Computed values

According to transition-state theory on ωB97M-V//r2SCAN+rVV10, MoO2Br2 adsorbed on a full inhibitor layer of (dimethylamino)trimethylsilane (bound by SiMe3(NMe2) + H* → SiC3H9* + C2H7N; 2.8 per nm²), less one molecule per cell, on amorphous SiO<sub>2</sub> surface with an OH density of 4.1 nm⁻² (1.45 nm² slab cell, gas phase at 10 Pa) (remark: not checked against measurements; one patch of a glass that a learned potential made; the slab has a lower form; with estimated vibrations) has a log10 of the equilibrium fractional coverage by the intact molecule, ignoring reactions (400 °C) of -9.7.